At the r2SCAN level, a Cd$_{Sc}$ center (site 1 of 2) in tetragonal Sc$_{2}$InAlN$_{4}$ [I-4m2, tetragonal] (on 1 of 8 sublattice sites) shows a cell length a of 4.497 Å, a cell length c of 8.861 Å, a doped-site bond distance d$_{avg}$, averaged over the 6 nearest neighbours of 2.379 Å and a lattice volume change on a per-atom basis of 0.865 %.